Calculated properties

1. the gas-phase protolysis W(CH3)4(NH2)2 + NH3 → W(CH3)3(NH2)3 + CH4: transition-state theory with Eckart tunneling on PBE0-D3(BJ)//ωB97X-D3(BJ) (remark: the same calculation in ωB97M-V missed its lab check on rates) log10 of the rate constant in cm³ molecule⁻¹ s⁻¹ (100 °C, high-pressure limit) -22.2, log10 of the rate constant in cm³ molecule⁻¹ s⁻¹ (200 °C, high-pressure limit) -20.7, log10 of the rate constant in cm³ molecule⁻¹ s⁻¹ (300 °C, high-pressure limit) -19.5, log10 of the rate constant in cm³ molecule⁻¹ s⁻¹ (400 °C, high-pressure limit) -18.7
2. homogeneous gas-phase ligand metathesis Ta(CH3)3Cl2 + SiH3N(CH3)2 → Ta(N(CH3)2)(CH3)2Cl2 + SiH3CH3: transition-state theory with Eckart tunneling on ωB97M-V//ωB97X-D3(BJ) (remark: not checked against measurements) log10 of the rate constant in cm³ molecule⁻¹ s⁻¹ (100 °C, high-pressure limit) -30.0, log10 of the rate constant in cm³ molecule⁻¹ s⁻¹ (200 °C, high-pressure limit) -27.3, log10 of the rate constant in cm³ molecule⁻¹ s⁻¹ (300 °C, high-pressure limit) -25.6, log10 of the rate constant in cm³ molecule⁻¹ s⁻¹ (400 °C, high-pressure limit) -24.3
3. the gas-phase abstraction Ga(CH3)3 + Br → Ga(CH2)(CH3)2 + HBr: transition-state theory with Eckart tunneling on PW6B95-D3(BJ)//ωB97X-D3(BJ) (remark: the pair may be trapped as a complex) log10 of the rate constant in cm³ molecule⁻¹ s⁻¹ (100 °C, high-pressure limit) -16.8, log10 of the rate constant in cm³ molecule⁻¹ s⁻¹ (200 °C, high-pressure limit) -15.5, log10 of the rate constant in cm³ molecule⁻¹ s⁻¹ (300 °C, high-pressure limit) -14.6, log10 of the rate constant in cm³ molecule⁻¹ s⁻¹ (400 °C, high-pressure limit) -13.9
4. vapor-phase ligand metathesis of SiH2ClCH3 with BH3 giving SiH3Cl and BH2CH3: transition-state theory with Eckart tunneling on CCSD(T)//ωB97X-D3(BJ) (remark: not checked against measurements) log10 of the rate constant in cm³ molecule⁻¹ s⁻¹ (100 °C, high-pressure limit) -23.3, log10 of the rate constant in cm³ molecule⁻¹ s⁻¹ (200 °C, high-pressure limit) -21.3, log10 of the rate constant in cm³ molecule⁻¹ s⁻¹ (300 °C, high-pressure limit) -20.0, log10 of the rate constant in cm³ molecule⁻¹ s⁻¹ (400 °C, high-pressure limit) -19.1
5. gas-phase ligand exchange Rh(C2H4)2(acac) + Si2H6 → RhH(C2H4)2 + CH3C(O)CHC(CH3)OSiH2SiH3, acac: acetylacetonate: transition-state theory with Eckart tunneling on PW6B95-D3(BJ)//ωB97X-D3(BJ) (remark: not checked against measurements) log10 of the rate constant in cm³ molecule⁻¹ s⁻¹ (100 °C, high-pressure limit) -25.9, log10 of the rate constant in cm³ molecule⁻¹ s⁻¹ (200 °C, high-pressure limit) -23.5, log10 of the rate constant in cm³ molecule⁻¹ s⁻¹ (300 °C, high-pressure limit) -22.0, log10 of the rate constant in cm³ molecule⁻¹ s⁻¹ (400 °C, high-pressure limit) -20.9
6. the gas-phase reaction CoCp(CO)2 + Si(OCH3)(OSiH3)3 → Co(CH3O)(CO)2 + Si(OSiH3)3(cyclo[CHCHCHCHCH]), second reactant: a molecular model of a methoxy group; surface modeled: silica: transition-state theory with Eckart tunneling on ωB97M-V//ωB97X-D3(BJ) (remark: not checked against measurements; a lower saddle may exist; needs a change of spin, so may be far slower; another path, which needs no crossing of spins, may set the rate) log10 of the rate constant in cm³ molecule⁻¹ s⁻¹ (100 °C, triplet path, high-pressure limit) -38.8, log10 of the rate constant in cm³ molecule⁻¹ s⁻¹ (200 °C, triplet path, high-pressure limit) -33.1, log10 of the rate constant in cm³ molecule⁻¹ s⁻¹ (300 °C, triplet path, high-pressure limit) -30.1, log10 of the rate constant in cm³ molecule⁻¹ s⁻¹ (400 °C, triplet path, high-pressure limit) -28.1
7. vapor-phase ligand metathesis of WH(O)Cl3 with AlH3 giving WH2(O)Cl2 and AlH2Cl: transition-state theory with Eckart tunneling on ωB97M-V//ωB97X-D3(BJ) (ωB97X-V for some structures) (remark: not checked against measurements; overstated, as the saddle lies below the reactants) log10 of the rate constant in cm³ molecule⁻¹ s⁻¹ (100 °C, high-pressure limit) -11.6, log10 of the rate constant in cm³ molecule⁻¹ s⁻¹ (200 °C, high-pressure limit) -11.8, log10 of the rate constant in cm³ molecule⁻¹ s⁻¹ (300 °C, high-pressure limit) -12.0, log10 of the rate constant in cm³ molecule⁻¹ s⁻¹ (400 °C, high-pressure limit) -12.0
8. the gas-phase insertion SiHCl3 + SiHCl → SiH2ClSiCl3: transition-state theory with Eckart tunneling on ωB97M-V//ωB97X-D3(BJ) (remark: this method missed its lab check on rates; may be far slower at low pressure) log10 of the rate constant in cm³ molecule⁻¹ s⁻¹ (100 °C, high-pressure limit) -17.0, log10 of the rate constant in cm³ molecule⁻¹ s⁻¹ (200 °C, high-pressure limit) -16.5, log10 of the rate constant in cm³ molecule⁻¹ s⁻¹ (300 °C, high-pressure limit) -16.1, log10 of the rate constant in cm³ molecule⁻¹ s⁻¹ (400 °C, high-pressure limit) -15.8
9. the gas-phase oxidative addition CoH(PF3)3 + CH3CH2I → CoH(C2H5)I(PF3)3: transition-state theory with Eckart tunneling on ωB97M-V//ωB97X-D3(BJ) (remark: this method missed its lab check on rates; may be far slower at low pressure; backside and radical paths weren't searched) log10 of the rate constant in cm³ molecule⁻¹ s⁻¹ (100 °C, high-pressure limit) -22.7, log10 of the rate constant in cm³ molecule⁻¹ s⁻¹ (200 °C, high-pressure limit) -21.3, log10 of the rate constant in cm³ molecule⁻¹ s⁻¹ (300 °C, high-pressure limit) -20.3, log10 of the rate constant in cm³ molecule⁻¹ s⁻¹ (400 °C, high-pressure limit) -19.6
10. gas-phase conversion of ZrCl2I2 to ZrClI3 via protonolysis by HI with release of HCl: transition-state theory with Eckart tunneling on r²SCAN-D4//ωB97X-D3(BJ) (remark: the same calculation in ωB97M-V missed its lab check on rates) log10 of the rate constant in cm³ molecule⁻¹ s⁻¹ (100 °C, high-pressure limit) -17.3, log10 of the rate constant in cm³ molecule⁻¹ s⁻¹ (200 °C, high-pressure limit) -16.5, log10 of the rate constant in cm³ molecule⁻¹ s⁻¹ (300 °C, high-pressure limit) -15.9, log10 of the rate constant in cm³ molecule⁻¹ s⁻¹ (400 °C, high-pressure limit) -15.5
11. the gas-phase protolysis MgCp2 + HCl → MgCpCl + CpH: transition-state theory with Eckart tunneling on ωB97M-V//ωB97X-D3(BJ) (remark: this method missed its lab check on rates; a lower saddle may exist) log10 of the rate constant in cm³ molecule⁻¹ s⁻¹ (100 °C, high-pressure limit) -15.6, log10 of the rate constant in cm³ molecule⁻¹ s⁻¹ (200 °C, high-pressure limit) -14.9, log10 of the rate constant in cm³ molecule⁻¹ s⁻¹ (300 °C, high-pressure limit) -14.4, log10 of the rate constant in cm³ molecule⁻¹ s⁻¹ (400 °C, high-pressure limit) -14.0
12. the gas-phase silylation Sc(Me-amd)Cp2 + SiH4 → Sc(Me-amd)(SiH3)Cp + CpH, Me-amd: N,N'-dimethylacetamidinate: transition-state theory with Eckart tunneling on PW6B95-D3(BJ)//ωB97X-D3(BJ) (remark: not checked against measurements) log10 of the rate constant in cm³ molecule⁻¹ s⁻¹ (100 °C, high-pressure limit) -38.4, log10 of the rate constant in cm³ molecule⁻¹ s⁻¹ (200 °C, high-pressure limit) -33.2, log10 of the rate constant in cm³ molecule⁻¹ s⁻¹ (300 °C, high-pressure limit) -29.8, log10 of the rate constant in cm³ molecule⁻¹ s⁻¹ (400 °C, high-pressure limit) -27.4
13. vapor-phase ligand metathesis of Co(CH2CHCH2)(CO)3 with BCl3 giving CoCl(CO)3 and BCl2CH2CHCH2: transition-state theory with Eckart tunneling on PW6B95-D3(BJ)//ωB97X-D3(BJ) (ωB97X-V for some structures) (remark: not checked against measurements; part of the path wasn't followed, so the barrier may be higher; needs a change of spin, so may be far slower) log10 of the rate constant in cm³ molecule⁻¹ s⁻¹ (100 °C, singlet path, high-pressure limit) -25.5, log10 of the rate constant in cm³ molecule⁻¹ s⁻¹ (200 °C, singlet path, high-pressure limit) -23.3, log10 of the rate constant in cm³ molecule⁻¹ s⁻¹ (300 °C, singlet path, high-pressure limit) -21.9, log10 of the rate constant in cm³ molecule⁻¹ s⁻¹ (400 °C, singlet path, high-pressure limit) -20.9
14. the gas-phase abstraction Ni(tmeda)Cl2 + F → Ni(CH3N(CH2)CH2CH2N(CH3)CH3)Cl2 + HF, tmeda: tetramethylethylenediamine: transition-state theory with Eckart tunneling on PBE0-D3(BJ)//ωB97X-D3(BJ) (remark: not checked against measurements; in ωB97M-V at 300 °C it's limited by collisions, so only an upper bound; spin-contaminated; part of the path wasn't followed, so the barrier may be higher; overstated, as the saddle lies below the reactants) log10 of the rate constant in cm³ molecule⁻¹ s⁻¹ (100 °C, high-pressure limit) -9.3, log10 of the rate constant in cm³ molecule⁻¹ s⁻¹ (200 °C, high-pressure limit) -9.2, log10 of the rate constant in cm³ molecule⁻¹ s⁻¹ (300 °C, high-pressure limit) -9.2, log10 of the rate constant in cm³ molecule⁻¹ s⁻¹ (400 °C, high-pressure limit) -9.2
15. oxidative addition IrCl3(g) + N2H4(g) → Ir(NH2)2Cl3(g): transition-state theory with Eckart tunneling on r²SCAN-D4//ωB97X-D3(BJ) (remark: the same calculation in ωB97M-V missed its lab check on rates; needs a change of spin, so may be far slower; overstated, as the saddle lies below the reactants; may be far slower at low pressure; strong spin-orbit coupling is left out) log10 of the rate constant in cm³ molecule⁻¹ s⁻¹ (100 °C, triplet path, high-pressure limit) -9.4, log10 of the rate constant in cm³ molecule⁻¹ s⁻¹ (200 °C, triplet path, high-pressure limit) -9.4, log10 of the rate constant in cm³ molecule⁻¹ s⁻¹ (300 °C, triplet path, high-pressure limit) -9.6, log10 of the rate constant in cm³ molecule⁻¹ s⁻¹ (400 °C, triplet path, high-pressure limit) -10.1
16. vapor-phase protonolysis CpRh(η⁴-C4H6) + CH3CH2OH → Rh(CH2CHCHCH2)(CH3CH2O) + CpH: transition-state theory with Eckart tunneling on PW6B95-D3(BJ)//ωB97X-D3(BJ) (remark: the same calculation in ωB97M-V missed its lab check on rates) log10 of the rate constant in cm³ molecule⁻¹ s⁻¹ (100 °C, high-pressure limit) -34.8, log10 of the rate constant in cm³ molecule⁻¹ s⁻¹ (200 °C, high-pressure limit) -30.6, log10 of the rate constant in cm³ molecule⁻¹ s⁻¹ (300 °C, high-pressure limit) -27.8, log10 of the rate constant in cm³ molecule⁻¹ s⁻¹ (400 °C, high-pressure limit) -25.8
17. gas-phase conversion of Ta(CH3O)5 to Ta(CH3O)4Cl via protonolysis by HCl with release of CH3OH: transition-state theory with Eckart tunneling on r²SCAN-D4//ωB97X-D3(BJ) (remark: the same calculation in ωB97M-V missed its lab check on rates; overstated, as the saddle lies below the reactants) log10 of the rate constant in cm³ molecule⁻¹ s⁻¹ (100 °C, high-pressure limit) -9.6, log10 of the rate constant in cm³ molecule⁻¹ s⁻¹ (200 °C, high-pressure limit) -10.2, log10 of the rate constant in cm³ molecule⁻¹ s⁻¹ (300 °C, high-pressure limit) -10.7, log10 of the rate constant in cm³ molecule⁻¹ s⁻¹ (400 °C, high-pressure limit) -11.2
18. gas-phase conversion of NiCl2 to Ni(PH2)Cl via protonolysis by PH3 with release of HCl: transition-state theory with Eckart tunneling on r²SCAN-D4//ωB97X-D3(BJ) (remark: the same calculation in ωB97M-V missed its lab check on rates) log10 of the rate constant in cm³ molecule⁻¹ s⁻¹ (100 °C, high-pressure limit) -21.5, log10 of the rate constant in cm³ molecule⁻¹ s⁻¹ (200 °C, high-pressure limit) -19.5, log10 of the rate constant in cm³ molecule⁻¹ s⁻¹ (300 °C, high-pressure limit) -18.1, log10 of the rate constant in cm³ molecule⁻¹ s⁻¹ (400 °C, high-pressure limit) -17.1
19. gas-phase reaction Hf(CH3O)(MeCp)2(CH3) + HOSiH2OSiH2OH → Hf(OSiH2OSiH2OH)(MeCp)2(CH3) + CH3OH, path: proton relay through the neighboring OH; second reactant: a molecular model of a pair of neighbouring silanols; surface modeled: silica: transition-state theory with Eckart tunneling on PBE0-D3(BJ)//ωB97X-D3(BJ) (remark: not checked against measurements; the direct proton transfer may be lower; overstated, as the saddle lies below the reactants) log10 of the rate constant in cm³ molecule⁻¹ s⁻¹ (100 °C, high-pressure limit) -18.1, log10 of the rate constant in cm³ molecule⁻¹ s⁻¹ (200 °C, high-pressure limit) -18.3, log10 of the rate constant in cm³ molecule⁻¹ s⁻¹ (300 °C, high-pressure limit) -18.3, log10 of the rate constant in cm³ molecule⁻¹ s⁻¹ (400 °C, high-pressure limit) -18.4
20. insertion VOCl3(g) + SiCl2(g) → VO(SiCl3)Cl2(g): transition-state theory with Eckart tunneling on ωB97M-V//ωB97X-D3(BJ) (remark: this method missed its lab check on rates; part of the path wasn't followed, so the barrier may be higher; overstated, as the saddle lies below the reactants; may be far slower at low pressure) log10 of the rate constant in cm³ molecule⁻¹ s⁻¹ (100 °C, high-pressure limit) -15.0, log10 of the rate constant in cm³ molecule⁻¹ s⁻¹ (200 °C, high-pressure limit) -15.0, log10 of the rate constant in cm³ molecule⁻¹ s⁻¹ (300 °C, high-pressure limit) -14.9, log10 of the rate constant in cm³ molecule⁻¹ s⁻¹ (400 °C, high-pressure limit) -14.8
21. gas-phase ligand exchange PtH2(MeCp)(CH3) + SiH4 → PtH3(MeCp) + SiH3CH3: transition-state theory with Eckart tunneling on ωB97M-V//ωB97X-D3(BJ) (remark: not checked against measurements; a far lower saddle may exist) log10 of the rate constant in cm³ molecule⁻¹ s⁻¹ (100 °C, high-pressure limit) -41.8, log10 of the rate constant in cm³ molecule⁻¹ s⁻¹ (200 °C, high-pressure limit) -35.9, log10 of the rate constant in cm³ molecule⁻¹ s⁻¹ (300 °C, high-pressure limit) -31.9, log10 of the rate constant in cm³ molecule⁻¹ s⁻¹ (400 °C, high-pressure limit) -29.1
22. the gas-phase ligand exchange MoF5 + SiH3N(CH3)2 → Mo(N(CH3)2)F4 + SiH3F: transition-state theory with Eckart tunneling on ωB97M-V//ωB97X-D3(BJ) (ωB97X-V for some structures) (remark: not checked against measurements; overstated, as the saddle lies below the reactants) log10 of the rate constant in cm³ molecule⁻¹ s⁻¹ (100 °C, high-pressure limit) -9.5, log10 of the rate constant in cm³ molecule⁻¹ s⁻¹ (200 °C, high-pressure limit) -10.0, log10 of the rate constant in cm³ molecule⁻¹ s⁻¹ (300 °C, high-pressure limit) -11.0, log10 of the rate constant in cm³ molecule⁻¹ s⁻¹ (400 °C, high-pressure limit) -11.7
23. gas-phase conversion of SiCl2(CH3)2 to SiCl3CH3 via protonolysis by HCl with release of CH4: transition-state theory with Eckart tunneling on PW6B95-D3(BJ)//ωB97X-D3(BJ) (remark: the same calculation in ωB97M-V missed its lab check on rates) log10 of the rate constant in cm³ molecule⁻¹ s⁻¹ (100 °C, high-pressure limit) -38.7, log10 of the rate constant in cm³ molecule⁻¹ s⁻¹ (200 °C, high-pressure limit) -33.3, log10 of the rate constant in cm³ molecule⁻¹ s⁻¹ (300 °C, high-pressure limit) -29.8, log10 of the rate constant in cm³ molecule⁻¹ s⁻¹ (400 °C, high-pressure limit) -27.3
24. gas-phase reaction of AlH(CH3)2 with (CH3)3CNH2 to form Al((CH3)3CNH)(CH3)2 by proton transfer and H2 elimination: transition-state theory with Eckart tunneling on ωB97M-V//ωB97X-D3(BJ) (remark: this method missed its lab check on rates) log10 of the rate constant in cm³ molecule⁻¹ s⁻¹ (100 °C, high-pressure limit) -15.9, log10 of the rate constant in cm³ molecule⁻¹ s⁻¹ (200 °C, high-pressure limit) -15.7, log10 of the rate constant in cm³ molecule⁻¹ s⁻¹ (300 °C, high-pressure limit) -15.6, log10 of the rate constant in cm³ molecule⁻¹ s⁻¹ (400 °C, high-pressure limit) -15.5
25. the gas-phase oxidative addition Mo(C6H6)(CO)2 + CH4 → MoH(C6H6)(CH3)(CO)2: transition-state theory with Eckart tunneling on PBE0-D3(BJ)//ωB97X-D3(BJ) (remark: the same calculation in ωB97M-V missed its lab check on rates; part of the path wasn't followed, so the barrier may be higher; may be far slower at low pressure) log10 of the rate constant in cm³ molecule⁻¹ s⁻¹ (100 °C, high-pressure limit) -17.2, log10 of the rate constant in cm³ molecule⁻¹ s⁻¹ (200 °C, high-pressure limit) -16.2, log10 of the rate constant in cm³ molecule⁻¹ s⁻¹ (300 °C, high-pressure limit) -15.6, log10 of the rate constant in cm³ molecule⁻¹ s⁻¹ (400 °C, high-pressure limit) -15.1
26. insertion Si(CH3)4(g) + SiF2(g) → CH3Si(CH3)2SiF2CH3(g): transition-state theory with Eckart tunneling on ωB97M-V//ωB97X-D3(BJ) (remark: this method missed its lab check on rates; may be far slower at low pressure) log10 of the rate constant in cm³ molecule⁻¹ s⁻¹ (100 °C, high-pressure limit) -35.0, log10 of the rate constant in cm³ molecule⁻¹ s⁻¹ (200 °C, high-pressure limit) -30.7, log10 of the rate constant in cm³ molecule⁻¹ s⁻¹ (300 °C, high-pressure limit) -27.8, log10 of the rate constant in cm³ molecule⁻¹ s⁻¹ (400 °C, high-pressure limit) -25.8
27. gas-phase silylation Hf(N(CH3)2)3Cp + SiH4 → Hf(N(CH3)2)2(SiH3)Cp + HN(CH3)2: transition-state theory with Eckart tunneling on ωB97M-V//ωB97X-D3(BJ) (remark: not checked against measurements) log10 of the rate constant in cm³ molecule⁻¹ s⁻¹ (100 °C, high-pressure limit) -30.9, log10 of the rate constant in cm³ molecule⁻¹ s⁻¹ (200 °C, high-pressure limit) -27.3, log10 of the rate constant in cm³ molecule⁻¹ s⁻¹ (300 °C, high-pressure limit) -24.9, log10 of the rate constant in cm³ molecule⁻¹ s⁻¹ (400 °C, high-pressure limit) -23.2
28. the gas-phase ligand exchange SiH3Br + AlH3 → SiH4 + AlH2Br: transition-state theory with Eckart tunneling on PW6B95-D3(BJ)//ωB97X-D3(BJ) (remark: not checked against measurements; overstated, as the saddle lies below the reactants) log10 of the rate constant in cm³ molecule⁻¹ s⁻¹ (100 °C, high-pressure limit) -11.9, log10 of the rate constant in cm³ molecule⁻¹ s⁻¹ (200 °C, high-pressure limit) -12.0, log10 of the rate constant in cm³ molecule⁻¹ s⁻¹ (300 °C, high-pressure limit) -12.1, log10 of the rate constant in cm³ molecule⁻¹ s⁻¹ (400 °C, high-pressure limit) -12.1
29. silylation channel of the gas-phase BBr3 + Si2Cl6 reaction leading to BBr2SiCl3 + SiBrCl3: transition-state theory with Eckart tunneling on ωB97M-V//ωB97X-D3(BJ) (remark: not checked against measurements) log10 of the rate constant in cm³ molecule⁻¹ s⁻¹ (100 °C, high-pressure limit) -49.1, log10 of the rate constant in cm³ molecule⁻¹ s⁻¹ (200 °C, high-pressure limit) -42.1, log10 of the rate constant in cm³ molecule⁻¹ s⁻¹ (300 °C, high-pressure limit) -37.5, log10 of the rate constant in cm³ molecule⁻¹ s⁻¹ (400 °C, high-pressure limit) -34.2
30. vapor-phase ligand metathesis of NbCl5 with GeH4 giving NbHCl4 and GeH3Cl: transition-state theory with Eckart tunneling on CCSD(T)//ωB97X-D3(BJ) (remark: not checked against measurements; its basis overbinds saddles with such heavy atoms, so the barrier is probably too low) log10 of the rate constant in cm³ molecule⁻¹ s⁻¹ (100 °C, high-pressure limit) -25.7, log10 of the rate constant in cm³ molecule⁻¹ s⁻¹ (200 °C, high-pressure limit) -23.0, log10 of the rate constant in cm³ molecule⁻¹ s⁻¹ (300 °C, high-pressure limit) -21.2, log10 of the rate constant in cm³ molecule⁻¹ s⁻¹ (400 °C, high-pressure limit) -19.9
31. gas-phase protolysis Rh(C2H4)2(acac) + PH3 → Rh(C2H4)2(PH2) + Hacac, Hacac: acetylacetone (enol), acac: acetylacetonate: transition-state theory with Eckart tunneling on r²SCAN-D4//ωB97X-D3(BJ) (remark: the same calculation in ωB97M-V missed its lab check on rates) log10 of the rate constant in cm³ molecule⁻¹ s⁻¹ (100 °C, high-pressure limit) -22.1, log10 of the rate constant in cm³ molecule⁻¹ s⁻¹ (200 °C, high-pressure limit) -20.2, log10 of the rate constant in cm³ molecule⁻¹ s⁻¹ (300 °C, high-pressure limit) -18.8, log10 of the rate constant in cm³ molecule⁻¹ s⁻¹ (400 °C, high-pressure limit) -17.9
32. the gas-phase abstraction Sc(Me-amd)3 + CH3 → Sc(CH3NC(CH2)NCH3)(Me-amd)2 + CH4, Me-amd: N,N'-dimethylacetamidinate: transition-state theory with Eckart tunneling on ωB97M-V//ωB97X-D3(BJ) (remark: not checked against measurements) log10 of the rate constant in cm³ molecule⁻¹ s⁻¹ (100 °C, high-pressure limit) -18.3, log10 of the rate constant in cm³ molecule⁻¹ s⁻¹ (200 °C, high-pressure limit) -17.4, log10 of the rate constant in cm³ molecule⁻¹ s⁻¹ (300 °C, high-pressure limit) -16.7, log10 of the rate constant in cm³ molecule⁻¹ s⁻¹ (400 °C, high-pressure limit) -16.2